DFT results

With r2SCAN meta-GGA, we obtain for In₂Zn₂MgO₆ [R3m, #160] (+2% equibiaxial strain in (112̄0), other strain components zero) (remark: without LO-TO splitting) a highest Γ-point phonon frequency of 681 cm-1.

With SevenNet-0 (machine-learned potential), we obtain for In4AsP3 [Cm] (remark: without LO-TO splitting) a highest Γ-point phonon frequency of 301 cm-1.

Calculations on SnHgAg₂Se₂Te₂ [Fmm2, #42] with PET-OMAD-S (machine-learned potential) (remark: without LO-TO splitting) yield a highest Γ-point phonon frequency of 200 cm-1.

With GGA-PBEsol, we obtain for Zn₂CdS₃ [P6₃mc, #186] (remark: without LO-TO splitting) a highest Γ-point phonon frequency of 342 cm-1.

With r2SCAN meta-GGA, we obtain for Ba2MgS2I2 [I4/mmm] (remark: without LO-TO splitting) a highest Γ-point phonon frequency of 340 cm-1.

With BEEF-vdW, we obtain for Al₃NiCo₂ [C2/m, #12] (remark: without LO-TO splitting) a highest Γ-point phonon frequency of 395 cm-1.

With HSEsol, we obtain for HfY₂MgO₆ [R3̄, #148] (remark: without LO-TO splitting) a highest Γ-point phonon frequency of 712 cm-1.

Calculations on InCuPdHf [F4̄3m, #216] (under biaxial strain of +3% in the (110) plane) with SevenNet-l3i5 (machine-learned potential) (remark: without LO-TO splitting) yield a highest Γ-point phonon frequency of 174 cm-1.

Calculations on GaSrH₅ [F4̄3m, #216] (same cell size and shape as BaGaH₅) with HSE06 hybrid DFT (remark: without LO-TO splitting) yield a highest Γ-point phonon frequency of 1836 cm-1.

Calculations on Bi₂CsF₇ [Cmmm, #65] with GGA-PBEsol (remark: without LO-TO splitting) yield a highest Γ-point phonon frequency of 443 cm-1.

With HSE06 hybrid DFT, we obtain for Zn3V2O8 [P-1] (remark: without LO-TO splitting) a highest Γ-point phonon frequency of 943 cm-1.

Calculations on Ag₂BaSiTe₄ [I222, #23] with GGA-PBEsol (remark: without LO-TO splitting) yield a highest Γ-point phonon frequency of 347 cm-1.

Calculations on BiAgCd [P6₃mc, #186] with rev-vdW-DF2 (remark: without LO-TO splitting) yield a highest Γ-point phonon frequency of 115 cm-1.

Calculations on ordered ScGa₀.₅Al₁.₅ [Pmm2, #25] with MACE-MPA-0 (machine-learned potential) (remark: without LO-TO splitting) yield a highest Γ-point phonon frequency of 381 cm-1.

With GGA-PBEsol, we obtain for CuAsSe [P3̄m1, #164] (remark: without LO-TO splitting) a highest Γ-point phonon frequency of 263 cm-1.

With HSE06 hybrid DFT, we obtain for ordered Cd₀.₆Zn₀.₄Se₀.₆S₀.₂Te₀.₂ [Cm, #8] (+1% axial strain in the [010] direction) (remark: without LO-TO splitting) a highest Γ-point phonon frequency of 294 cm-1.

With GGA-PBEsol, we obtain for B11 CuTi (+1.5% shear, axes [100] and [001]) (remark: without LO-TO splitting) a highest Γ-point phonon frequency of 311 cm-1.

Calculations on KRbMg2As2 [P4mm] with PET-OMAD-S (machine-learned potential) (remark: without LO-TO splitting) yield a highest Γ-point phonon frequency of 288 cm-1.

With r2SCAN meta-GGA, we obtain for Zr3MoRu2 [P4/mmm] (remark: without LO-TO splitting) a highest Γ-point phonon frequency of 264 cm-1.

With GFN1-xTB (tight binding), we obtain for GaAl4As5 [I-4m2] (remark: without LO-TO splitting) a highest Γ-point phonon frequency of 369 cm-1.

With GGA-PBEsol, we obtain for orthorhombic InLaO₃ [Pnma, #62] (-2.25% axial strain in the [100] direction) (remark: without LO-TO splitting) a highest Γ-point phonon frequency of 604 cm-1.

Calculations on PdRb₂F₃Br [Amm2, #38] with GGA-PBEsol (remark: without LO-TO splitting) yield a highest Γ-point phonon frequency of 509 cm-1.

With GGA-PBEsol, we obtain for L21 MnFe2Ga [Fm-3m] (remark: not the ground state; without LO-TO splitting) a highest Γ-point phonon frequency of 287 cm-1.

With PET-OMAD-S (machine-learned potential), we obtain for δ′-Ti2N [I41/amd] (remark: without LO-TO splitting) a highest Γ-point phonon frequency of 655 cm-1.